DFT results

[DFT-PBEsol] Ga₇NP₂As₄ (space group P1): computed E_LUMO − E_HOMO = 0.111 eV
[r2SCAN+D3(BJ)] Zr₂SnPtSe₈ (space group P3m1), V_Se (q = 0) (site 8 of 8), supercell size: 36 atoms: computed E_LUMO − E_HOMO = 0.000 eV